Si6VW2 (space group Immm, no. 71), under 12 GPa pressure | LAK | theoretical bandgap 0.0 eV
palmierite-type Ba3Nb2O8 (space group R-3m, no. 166), -0.5% (0001) biaxial strain | mTASK | theoretical bandgap 6.3 eV